Calculated properties

| compound | space group | system | theory | remark | result |
|---|---|---|---|---|---|
| KS2Y | R-3m | (11-20) facet, 8.1 Å slab | HSE06@PBE | - | computed smallest direct gap 3.664 eV |
| BaPb3S2O10 | Cm | - | PBEsol | doubtful: it includes the strain energy of another functional's geometry | energy of mixing from Pb2SO5 and Ba2SO5 in the C2/m structure -28.00 meV/atom |